DFT results

We ran HSE06 on r2SCAN+rVV10 geometries on antipolar orthorhombic (Pbca) ZrO2 with Cr on 12.5% of the cation sites and compensating vacancies on 3.12% of the O sites (stress-free, one quasi-random Zr28Cr4O62 cell) (remark: not checked against measurements) and found that its highest occupied electronic level measured from that of the polar Pca2_1 structure, with energies lined up at the anions is -0.20 eV and its ΔE_CBM vs polar Pca21 phase (anion alignment) is 0.18 eV.
We ran GGA-PBEsol on polar orthorhombic (Pca21) HfO2 with Mg on 6.25% of the cation sites and compensating vacancies on 3.12% of the O sites (stress-free, one quasi-random Hf30Mg2O62 cell, uniform polarization reversal with the polar and spacer layers swapping roles) (remark: the same calculation in r2SCAN+rVV10 missed its lab check; another path to the same state is lower; real films switch at far lower fields) and found that its intrinsic coercive field for forward switching, from the steepest slope of the energy path is 18.6 MV/cm and its intrinsic coercive field from max. dE/dP along the path, backward switching is 16.0 MV/cm.
When Gd-doped wurtzite Al0.83Sc0.17N with Gd on 4.17% of cation sites (0 GPa, one Al38Sc8Gd2N48 quasirandom supercell, lowest of the unconstrained ferroelectric switching paths found, 48 formula units) is calculated with r2SCAN+rVV10 (remark: not checked against measurements), the polarization switching barrier is 73.0 meV per formula unit.
When a Cu-on-Ge substitution in tetragonal GeSi3 [P-4m2, No. 115] (ordered phase of the alloy) is calculated with HSE (remark: less sure for a partly filled d or f shell; a charge may not be stable; this method missed its lab check), the charge-state transition level (-/2-) referenced to the VBM is 0.83 eV and the charge-state transition level (-/2-) under the CBM is 0.09 eV.